Simulation summary

1. Na8CeZr3O12 [C2], gap: HSE06, wavelength: 589, thickness: 500: r²SCAN with independent particles and HSE06's gap polarization-dependent absorption edge shift 0.26 eV, absorption coefficient at 589 nm 0.00 per μm, photovoltaic efficiency limit for an absorber thickness of 500 nm 0.0 %, electronic contribution to the relative permittivity at the independent-particle level 3.25, Abbe no. 39.3
2. FeO [Immm], gap: HSE06, wavelength: 589, thickness: 500: r²SCAN+U with independent particles and HSE06's gap polarization-dependent absorption edge shift 0.70 eV, absorption coefficient at 589 nm 0.00 per μm, photovoltaic efficiency limit for an absorber thickness of 500 nm 2.4 %, electronic contribution to the relative permittivity at the independent-particle level 4.76 [experiment: FeO (rocksalt, Fm-3m): electronic permittivity 9.6 (nonstoichiometric Fe1-xO, infrared)]
3. TlBaF5 [P2_12_12_1], gap: HSE06, wavelength: 589, thickness: 500: r²SCAN+rVV10 with independent particles and HSE06's gap polarization-dependent absorption edge shift 0.34 eV, absorption coefficient at 589 nm 0.00 per μm, photovoltaic efficiency limit for an absorber thickness of 500 nm 0.0 %, electronic contribution to the relative permittivity at the independent-particle level 2.78, Abbe no. 42.4
4. ZrIBr [P31m], gap: HSE06, wavelength: 589, thickness: 500: r²SCAN with independent particles and HSE06's gap polarization-dependent absorption edge shift 0.01 eV, absorption coefficient at 589 nm 3.73 per μm, photovoltaic efficiency limit for an absorber thickness of 500 nm 19.5 %, electronic contribution to the relative permittivity at the independent-particle level 7.32